Calculated properties

1. LaScAlGaO6 (space group No. 146): AM05 (remark: doubtful) orientationally averaged effective hole mass (harmonic average) 1.984 m0